DFT results

We ran r²SCAN ΔSCF on r²SCAN+rVV10 geometries on a surface O atom (bonded to 3 Zn, and to Si of the adsorbate; 1.6 Å below the adsorbate-free surface's top heavy atom) beside intact adsorbed SiHCl3 on bare amorphous InGaZnO4 (coverage 0.86 per nm²) (remark: its lab check passed, but had no case like this; one small patch, and a learned potential made the glass; partly dissociated, with a bond stretched by over 18%; at best metastable, as a reacted form is lower) and found that its O 1s XPS peak position on a binding-energy scale zeroed at the adsorbate-free surface's vacuum level and calibrated with one measured line is 537.64 eV, its O 1s chemical shift referenced to the substrate's own O 1s line is 1.61 eV, its initial-state part of BE(O 1s) − BE(substrate O 1s) is 1.21 eV and its O 1s XPS shift due to final-state effects, measured from the substrate's own peak is 0.40 eV.
When the initial uptake of tetrakis(dimethylamido)hafnium after the inhibitor aniline (100 Pa; a layer with a one-molecule gap in each cell wherever it stays) on clean (110) surface of tungsten in comparison with amorphous Ta2O5 bearing 4.7 OH per square nanometer (precursor pressure of 10 Pa) is calculated with transition-state theory on r²SCAN+rVV10 (no better than guessing on published processes) (remark: this method missed its lab check on sticking probabilities; first steps on ideal surfaces, not a film's selectivity; one patch of a glass that a learned potential made; the slab has a lower form; this approach missed its lab check on selectivity; uptake on Ta2O5 is rough; uptake on W(110) may be too high), the log10[uptake rate on W(110) / uptake rate on Ta2O5] at 150 °C is 0.0, the log10[uptake rate on W(110) / uptake rate on Ta2O5] at 250 °C is 6.5 and the log10[uptake rate on W(110) / uptake rate on Ta2O5] at 350 °C is 7.2.
We ran DFT-LDA on anatase TiO2 with 1 Gd for Ti and 1 interstitial H in 8 formula units (lowest arrangement found, stress-free, space group P1, the ideal anatase cell's axes a ≤ b) (remark: the same calculation in r2SCAN+rVV10 missed its lab check; the cell is polar, so this may be a frozen ferroelectric's response) and found that its soft-mode frequency (E ∥ a) is 268 cm⁻¹, its soft-mode frequency along the b axis is 129 cm⁻¹, its soft-mode frequency along the c axis is 356 cm⁻¹, its soft-mode fraction of the ionic dielectric tensor component ε_ion,aa is 0.35, its relative contribution of the soft mode to the lattice dielectric constant along b is 0.20 and its c-axis soft-mode contribution normalized to the c-axis ionic dielectric constant is 0.29.
When Al5Mo (R-3c) (0.2 at.% Al-rich) is calculated with RPBE + dilute-defect thermodynamics (remark: the same calculation in r2SCAN missed its lab check on diffusion in compounds; a lower path may exist), the effective activation energy for divacancy-mediated diffusion in the basal plane at 300 °C (formation + migration) is 4.59 eV and the effective activation energy for Mo interstitial-mediated diffusion in the basal plane at 300 °C (formation + migration) is 7.34 eV.
We ran r2SCAN meta-GGA on interstitial F at the Σ11 (113)[1-10] symmetric tilt grain boundary in L12 Al3Sc (areal solute density 0.9 atoms/nm²) (remark: not checked against measurements) and found that its segregation energy from the same sort of site in bulk Al3Sc (negative if bound) at the most stable site is -1.33 eV.
We ran r²SCAN ΔSCF on r²SCAN+rVV10 geometries on a surface O atom (bonded to H and 2 Hf, and to Zr of the adsorbate; 2.2 Å below the adsorbate-free surface's top heavy atom) beside intact adsorbed ZrCl4 on amorphous HfO2 surface with OH at an areal density of 6.7 nm⁻² (adsorption density 0.84 nm⁻²) (remark: its lab check passed, but had no case like this; one small patch, and a learned potential made the glass; a bond of the surface opens) and found that its O 1s XPS peak position on a binding-energy scale zeroed at the adsorbate-free surface's vacuum level and calibrated with one measured line is 536.64 eV, its O 1s chemical shift referenced to the substrate's own O 1s line is 2.29 eV, its initial-state part of BE(O 1s) − BE(substrate O 1s) is 1.47 eV and its O 1s XPS shift due to final-state effects, measured from the substrate's own peak is 0.82 eV.
When the band of the antisymmetric deformation of CH3 bonded to Si (6 modes per cell) at the reacting site after the step O-H* + SiMe3(NMe2) → O-SiMe3* + HNMe2 on Si(100)-2×1 saturated with one OH and one H per dimer (OH groups aligned on one side of the row) (A_cell = 1.2 nm²) is calculated with DFT (PBEsol) (remark: not checked against measurements; the product may have lower forms), the infrared intensity I⊥ (per cell, field perpendicular to the surface plane) is 6.2 km/mol.
We ran ωB97M-V//ωB97X-D3(BJ) on HfF4(C2H4)(g) dissociating to HfF4(g) and C2H4(g) (remark: not checked against measurements) and found that its bond dissociation energy (BDE) at 0 K is 0.36 eV.
When Si-terminated fluorite NiSi2(111) under a graphene monolayer (surface termination: first layer 0.78 Å above second layer ((Ni)), surface unit cell area 151 Å²) is calculated with r2SCAN meta-GGA (remark: not checked against measurements), the fraction of reflected electrons with conserved in-plane wavevector is 1 and the interband share of electron reflection is 0.23.
When an In atom (bonded to 5 O at 2.04 to 2.24 Å) (the higher in coupling of 2 such) in amorphous InZnO_x (In/Zn = 2/1) (defect-free quenched configuration #2) is calculated with r2SCAN meta-GGA (remark: such values missed their lab check, which had only other elements; a learned potential made the glass), the C_Q (e²qQ/h) of ¹¹⁵In is 179 MHz and the electric field gradient asymmetry parameter is 0.68.
We ran r²SCAN with HSE06 band edges on Na on Hf's site in HfZrO4 (P-1) (an ordered alloy, in the growth that favours it most, with chemical potentials relative to the elements of -2.29 eV for Na and -9.21 eV for Hf) (remark: not checked against measurements) and found that its defect formation energy ΔHD,q (q = -1, EF = EV) is 5.99 eV, its defect formation energy ΔHD,q (q = -3, EF = EV) is 8.95 eV and its formation energy with the Fermi level at midgap is 0.89 eV.
When one impact of a neutral 5 eV F atom on bare Cu(111) (incident along the normal, aimed at a point 0.1 Å from the highest Cu atom, on a line that passes 0.10 Å from Cu at the top and 1.36 Å from Cu 2.1 Å below the top, slab at 0 K, at the moment of the greatest force on the projectile) is calculated with r²SCAN molecular dynamics (remark: the total energy wasn't well conserved; one trajectory, not a mean), the instantaneous projectile kinetic energy is 0.25 eV.
When CH2CH adsorbed on Ir(111) precovered with 3.9 CH3C per nm² (1.03 nm² cell) is calculated with RPBE//rev-vdW-DF2 (remark: the same calculation in rev-vdW-DF2 missed its lab check on clean surfaces), the formation energy relative to CH4(g) and H2(g) is 2.53 eV.
When Mo(C6H6)2 adsorbed on amorphous SiO2 with 4.1 F per nm² (coverage 0.69 per nm², intact) is calculated with r²SCAN+rVV10 (remark: one small patch, and a learned potential made the glass; the surface is metastable, as it has a lower form), the closest-contact distance between adsorbate H and surface O atoms not bonded to each other is 2.49 Å and the largest change in molybdenum-carbon bond length on adsorption is -0.018 Å.
We ran r2SCAN meta-GGA on wz-AlN:Mg,Ta with 8.33% Mg and 4.17% Ta as percentages of all cation sites (fully relaxed, single Al42Mg4Ta2N48 SQS) and found that its vL along c at constant D is 9.91 km s⁻¹.
When an O atom (neighbours Ga at 1.81 Å (which has 4 O), In at 2.13 Å (5 O), In at 2.15 Å (7 O); 2.25 Å from the defect) at an O vacancy (charge +2; the missing O was bonded to 2 In and 2 Ga; nearest metals Ga at 2.2 Å, In at 2.6 Å, In at 2.7 Å, Ga at 2.7 Å and Ga at 3.4 Å) in amorphous InGaO_x (In/Ga = 2/1) is calculated with r2SCAN meta-GGA (remark: such values missed their lab check; a learned potential made the glass), the C_Q (e²qQ/h) of ¹⁷O is 5.49 MHz and the electric field gradient asymmetry parameter is 0.37.
When a Ga atom (bonded to 4 O; to 5 O without the defect; 3.70 Å from the defect) at interstitial H (charge -1; as H on metal; nearest metals Ga at 1.8 Å, Zn at 1.9 Å, In at 2.0 Å, Ga at 3.3 Å and Zn at 3.7 Å) in a-InGaZnO (In:Ga:Zn = 2:2:1) is calculated with r2SCAN meta-GGA (remark: such values missed their lab check; a learned potential made the glass; usually not the lowest form at this charge), the ⁷¹Ga QCC (C_Q) is -9.7 MHz and the electric field gradient asymmetry parameter is 0.77.
We ran r²SCAN+rVV10 on Lu-substituted Al0.75Sc0.25N in the layered hexagonal phase, kept flat, with Lu at 8.33% cation-site occupancy (fully relaxed, single Al32Sc12Lu4N48 SQS) and found that its effective coordination number of aluminum is 4.5, its average bond distance of Al to its bonded neighbors is 1.977 Å, its effective coordination number of lutetium is 4.9, its average bond distance of Lu to its bonded neighbors is 2.174 Å, its effective coordination number of scandium is 4.8 and its average bond distance of Sc to its bonded neighbors is 2.113 Å.
We ran CCSD(T)//ωB97X-D3(BJ) on the gas-phase dissociation InMe(OiPr) → InMe + OiPr (remark: not checked against measurements) and found that its bond dissociation energy (BDE) at 0 K is 1.97 eV.
We ran r²SCAN+rVV10 on Mo(110) with adsorbed N2H4 and no other surface species or termination layer (associative (non-dissociative) adsorption at 0.89 nm⁻²) (remark: this method missed its lab check) and found that its adsorption energy, defined as E(adsorbate/surface) − E(surface) − E(free adsorbate) is -1.89 eV.
We ran B3LYP-D4/C-PCM with no outer waters on aqueous C2H5O7P2³⁻ (singlet, closed by a hydrogen bond from an acidic OH to another of its oxygens, protonated at alcohol O and phosphoryl O; ligand, in any protonation state: 1-hydroxyethane-1,1-diphosphonate) and found that its largest harmonic wavenumber is 3608 cm⁻¹.
We ran DFT (PBEsol) on BaAg2Sn2 (I4/mmm) (cell and coordinates from the r²SCAN meta-GGA) and found that its ballistic conductance per unit area across the (001) plane is 0.518 ×10¹⁵ S/m², its ballistic conductance per unit area across the (100) plane is 0.410 ×10¹⁵ S/m², its ballistic conductance per unit area across the (110) plane is 0.406 ×10¹⁵ S/m², its ballistic conductance per unit area across the (101) plane is 0.430 ×10¹⁵ S/m² and its ballistic conductance per unit area across the (111) plane is 0.417 ×10¹⁵ S/m².
When the elementary step COH* → CO* + H* on the Si-terminated (011) surface of MnP-type RhSi (axes b < a < c) is calculated with harmonic transition-state theory on RPBE//rev-vdW-DF2, the 200 °C forward rate constant, log10(k/s⁻¹) is 9.7, the 300 °C forward rate constant, log10(k/s⁻¹) is 10.3, the 400 °C forward rate constant, log10(k/s⁻¹) is 10.7 and the lg(k_rev/s⁻¹) at 300 °C, site-normalised, unit coverages is -3.6.
We ran rev-vdW-DF2 on the reaction Ru(Me-amd)2(CO)2(g) + 1/2 SiH(CH3)3(g) → Ru(s) + 1/2 Si(CH3)3(N(C(CH3)(NCH3))(CH3))(g) + 2 CH3NHCHCH2(g) + 2 CO(g) + 1/2 N2(g) (Me-amd: N,N'-dimethylacetamidinate) (remark: this method missed its lab check, putting depositions too far uphill) and found that its ΔE_elec of reaction is 2.54 eV, its ΔrG at 200 °C, pi = 1 bar for every gas is -0.08 eV, its ΔrG at 300 °C, pi = 1 bar for every gas is -0.59 eV and its ΔrG at 400 °C, pi = 1 bar for every gas is -1.10 eV.